Calculated properties

Compound, Theory, Remark, Result
gas-phase EI fragmentation CHFBr2 + e⁻ → [CFBr2]⁺ + H + 2e⁻, B2GP-PLYP-D3(BJ)//ωB97X-D3(BJ), this method's mean absolute error is over its lab check's limit, thermodynamic threshold (T = 0 K) 11.98 eV
O2 adsorbate on the Si termination of hexagonal MoSi2(10-11), r2SCAN+rVV10//rev-vdW-DF2, the same calculation in rev-vdW-DF2 missed its lab check on binding energies, harmonic free energy of adsorption at 10 Pa and 200 °C -1.66 eV; harmonic free energy of adsorption at 10 Pa and 300 °C -1.42 eV; harmonic free energy of adsorption at 10 Pa and 400 °C -1.17 eV